compound & case & functional & remark & result \\
\hline
amorphous multicomponent oxide with In, Ga and Zn cations in a mole ratio of 5:1:3 & O atom (bonded to 2 In and 1 Ga; 3.22 Å from the defect) at an O vacancy holding one H (charge +1; as H on metal; the missing O was bonded to 4 In; nearest metals In at 2.0 Å, In at 2.0 Å, In at 2.3 Å, In at 3.6 Å and In at 3.6 Å) & DFT-r2SCAN & not checked against measurements; a learned potential made the glass; without the cell's charged background, about 0.2 eV higher per unit of positive charge; with the core hole its sign may differ & O 1s XPS binding energy shift (initial-state approximation) referenced to the mean of all O sites in the defect-free film 0.06 eV; initial-state O 1s core-level binding energy shift relative to the same atom in the defect-free structure -0.06 eV \\
unsupported 8-cation-layer (011) slab cleaved from ferroelectric o-Hf0.5Zr0.5O2 (Pca21) & polar axis c, Hf and Zr in alternate planes, with 1 × (O added as a peroxide) on each face per 37 Å² cell, faces named by its polarization as cut & one-shot HSE06 on r2SCAN+rVV10 orbitals and geometries & not checked against measurements; the film left that phase as it relaxed, and what it became depends on the search & surface excess energy per unit area relative to the parent crystal and gaseous O2 at 0 K, averaged over both sides 1.349 J m-2; energy with respect to the bulk monoclinic (P21/c) phase and isolated O2 at 0 K 460.7 meV per cation \\